Relaxed structures from a DFT study of WF6 adsorbed on hydroxylated MgO(111), with 13.1 bridging OH per nm²

They can include metastable forms and reference structures, such as a clean host or a free molecule. Learned potentials proposed many of the starting structures, and made any amorphous part.

A slab (F6H24Mg36O48W), relaxed in r2SCAN+rVV10 with the first 36 atoms held:
115
Lattice="10.2758 0 0 -5.1379 8.8991 0 0 0 30" pbc="T T F"
H 0.854 1.482 5
H 5.992 1.482 5
H 3.423 2.966 5
H 8.561 2.966 5
H 0.854 4.449 5
H 5.992 4.449 5
H -1.714 5.932 5
H 3.423 5.932 5
H 0.854 7.415 5
H 5.992 7.415 5
H -1.714 8.898 5
H 3.424 8.898 5
O 0.855 1.48 5.954
O 5.993 1.48 5.954
O 3.424 2.963 5.954
O 8.562 2.963 5.954
O 0.855 4.446 5.954
O 5.993 4.446 5.954
O -1.714 5.929 5.954
O 3.424 5.929 5.954
O 0.855 7.412 5.954
O 5.993 7.412 5.954
O -1.714 8.896 5.954
O 3.424 8.896 5.954
Mg 2.567 1.48 7.016
Mg 7.705 1.48 7.016
Mg -0.002 2.963 7.016
Mg 5.136 2.963 7.016
Mg 2.567 4.446 7.016
Mg 7.705 4.446 7.016
Mg -0.002 5.93 7.016
Mg 5.136 5.93 7.016
Mg -2.57 7.413 7.016
Mg 2.567 7.413 7.016
Mg -0.002 8.896 7.016
Mg 5.136 8.896 7.016
O 4.274 1.479 8.233
O 9.419 1.479 8.24
O 1.707 2.962 8.235
O 6.851 2.965 8.231
O -0.856 4.442 8.242
O 4.282 4.45 8.226
O -3.424 5.929 8.238
O 1.71 5.932 8.231
O -0.86 7.411 8.234
O 4.283 7.417 8.238
O -3.429 8.895 8.239
O 1.71 8.895 8.23
Mg 0.856 1.478 9.44
Mg 5.991 1.479 9.443
Mg 3.432 2.97 9.428
Mg 8.556 2.973 9.445
Mg 0.852 4.459 9.444
Mg 3.425 5.934 9.449
Mg -1.712 8.888 9.446
Mg 3.412 8.881 9.438
Mg 5.998 4.45 9.45
Mg -1.713 5.931 9.469
Mg 0.85 7.412 9.457
Mg 5.995 7.404 9.456
O 7.694 1.478 10.637
O 5.135 2.967 10.632
O 2.576 4.448 10.621
O -0.008 8.894 10.647
O 0.008 0.012 10.684
O 2.543 1.483 10.671
O 0.001 2.938 10.698
O -2.563 4.441 10.679
O -0.002 5.926 10.665
O 5.143 5.935 10.659
O -2.571 7.416 10.665
O 2.571 7.415 10.659
Mg 9.341 1.436 11.783
Mg 1.758 3.014 11.805
Mg 4.303 1.485 11.85
Mg 6.86 2.969 11.884
Mg 4.3 4.448 11.86
Mg -0.842 4.468 11.927
Mg 1.711 5.939 11.889
Mg 6.839 5.924 11.931
Mg -0.872 7.434 11.922
Mg 4.269 7.386 11.926
Mg -3.417 8.87 11.855
Mg 1.696 8.892 11.905
F 3.426 2.956 12.838
O 8.579 0.008 12.922
O 3.377 0.072 12.935
O 6.009 1.501 12.905
O 0.893 4.416 12.926
O 3.423 5.888 12.928
O 0.845 7.415 12.945
O -4.283 7.456 12.944
O -1.6 2.908 12.979
O 5.99 4.418 12.954
O -1.718 5.936 12.956
O 0.86 1.661 13.236
H 0.147 2.295 13.486
H 5.783 1.544 13.837
H 1.173 4.451 13.845
H 8.546 0.025 13.877
H 3.519 0.2 13.875
H 8.342 2.912 13.877
H 5.822 4.354 13.898
H 3.381 5.695 13.866
H -1.707 5.941 13.911
H -4.267 7.43 13.899
H 0.868 7.414 13.9
H 1.383 1.572 14.09
F 4.486 1.6 15.133
F 2.624 4.248 15.13
O 2.027 1.812 15.553
F 4.899 3.869 15.877
W 3.34 2.777 16.138
F 2.565 3.702 17.547
F 3.987 1.773 17.558

A slab (F6H24Mg36O48W), relaxed in r2SCAN+rVV10 with the first 36 atoms held:
115
Lattice="10.2758 0 0 -5.1379 8.8991 0 0 0 30" pbc="T T F"
H 0.854 1.482 5
H 5.992 1.482 5
H 3.423 2.966 5
H 8.561 2.966 5
H 0.854 4.449 5
H 5.992 4.449 5
H -1.714 5.932 5
H 3.423 5.932 5
H 0.854 7.415 5
H 5.992 7.415 5
H -1.714 8.898 5
H 3.424 8.898 5
O 0.855 1.48 5.954
O 5.993 1.48 5.954
O 3.424 2.963 5.954
O 8.562 2.963 5.954
O 0.855 4.446 5.954
O 5.993 4.446 5.954
O -1.714 5.929 5.954
O 3.424 5.929 5.954
O 0.855 7.412 5.954
O 5.993 7.412 5.954
O -1.714 8.896 5.954
O 3.424 8.896 5.954
Mg 2.567 1.48 7.016
Mg 7.705 1.48 7.016
Mg -0.002 2.963 7.016
Mg 5.136 2.963 7.016
Mg 2.567 4.446 7.016
Mg 7.705 4.446 7.016
Mg -0.002 5.93 7.016
Mg 5.136 5.93 7.016
Mg -2.57 7.413 7.016
Mg 2.567 7.413 7.016
Mg -0.002 8.896 7.016
Mg 5.136 8.896 7.016
O 1.711 0.001 8.232
O 4.283 1.486 8.241
O 9.418 1.477 8.233
O 1.712 2.963 8.231
O 6.846 2.962 8.241
O -0.864 4.445 8.233
O 4.281 4.445 8.242
O 1.711 5.931 8.231
O 6.846 5.927 8.232
O -0.856 7.416 8.226
O 4.281 7.41 8.238
O 1.713 8.896 8.235
Mg 3.426 0.002 9.449
Mg 3.417 2.956 9.449
Mg 8.568 2.953 9.442
Mg 0.855 4.447 9.445
Mg 5.991 4.439 9.439
Mg -1.707 5.934 9.427
Mg 3.412 5.943 9.443
Mg -4.287 7.425 9.438
Mg 0.855 1.48 9.456
Mg 5.994 1.471 9.457
Mg 0.857 7.416 9.451
Mg 3.424 8.895 9.464
O 0 2.961 10.642
O 2.557 4.45 10.645
O -0.012 5.931 10.641
O -2.568 7.41 10.62
O 5.139 0.001 10.654
O 2.575 1.488 10.665
O 7.712 1.477 10.657
O 5.143 2.986 10.712
O 7.68 4.445 10.669
O 5.144 5.915 10.671
O 2.567 7.411 10.666
O 5.141 8.89 10.666
Mg 4.211 4.489 11.804
Mg -3.41 5.962 11.782
Mg -0.845 1.49 11.915
Mg 4.272 1.455 11.921
Mg 6.901 2.917 11.857
Mg 1.716 2.968 11.893
Mg -0.838 4.444 11.85
Mg 1.697 5.944 11.909
Mg -0.862 7.411 11.863
Mg 4.291 7.428 11.927
Mg -3.428 8.888 11.892
Mg 1.703 8.878 11.913
F -1.762 5.901 12.839
O 8.561 0.008 12.949
O 0.882 1.483 12.944
O -1.712 3.001 12.92
O 0.86 4.449 12.919
O 3.436 5.925 12.926
O 6.031 7.338 12.923
O -1.719 8.869 12.918
O 5.996 1.505 12.951
O 3.513 3.01 12.977
O 0.813 7.401 12.953
O 5.957 4.315 13.23
H 5.324 3.629 13.532
H 8.566 0 13.905
H 6.055 1.351 13.893
H 0.849 1.462 13.9
H 3.205 2.995 13.884
H -1.614 3.173 13.859
H 0.636 4.503 13.851
H 3.417 5.913 13.881
H 0.691 7.32 13.902
H -4.004 7.36 13.852
H -1.767 8.669 13.855
H 6.378 4.659 14.082
F -0.839 4.566 15.118
F -2.431 7.392 15.123
O 6.984 5.053 15.491
F -0.219 6.775 15.894
W -1.881 5.84 16.113
F -1.393 4.741 17.526
F -2.558 6.83 17.529
